First-principles data

Crystal, Method, Energy after the jump minus energy before [eV], Migration energy [eV]
"O jump for entry 8 (2.39 Å Si–Si bond, 136° Si–O–Si bridge) of the model A Si(001)–SiO2 interface, following Sn (in place of Si⁰), Si²⁺ and CH2 (in place of O) in that order", PET-MAD (a learned potential), 1.45, 2.66